| crystal | case | theory | average Bader charge of Sc [e] | average Bader charge of Hf [e] | average Bader charge of V [e] | average Bader charge of O [e] |
|---|---|---|---|---|---|---|
| non-polar orthorhombic (Pbcn) HfO2 with Sc on 9.38% of the cation sites and V on 9.38% of the cation sites | stress-free, one quasi-random Hf26Sc3V3O64 cell | r²SCAN+rVV10 | 2.14 | 2.73 | 2.39 | -1.32 |